(1 0 0) SrAu<sub>2</sub>Al<sub>2</sub> surface in I4/mmm, 6.5 Å film by HSE06 → work function 3.53 eV
(10-11) Co<sub>2</sub>AgSn<sub>4</sub> surface in R-3m, 3.6 Å film by r²SCAN → work function 4.33 eV
(1 1 0) rutile MoO<sub>2</sub> surface, 10.4 Å film by HSE06 → work function 5.47 eV [experiment: MoO2 (P21/c): work function = 5.9 eV (photoemission spectroscopy)]
NpAs in Fm-3m, (001) surface, 11.4 Å film by r²SCAN → work function 3.59 eV